Computed values

## VZn (Cmme)
DFT-r2SCAN results
imaginary part of the interband dielectric function at 0.5 eV: 64
imaginary part of the interband dielectric function at 0.75 eV: 51
imaginary part of the interband dielectric function at 1 eV: 26
imaginary part of the interband dielectric function at 1.25 eV: 24
imaginary part of the interband dielectric function at 1.5 eV: 34
imaginary part of the interband dielectric function at 2 eV: 23

## SrMg2RhGa (P4/mmm)
DFT-r2SCAN results
imaginary part of the interband dielectric function at 3 eV: 13
imaginary part of the interband dielectric function at 5 eV: 4.6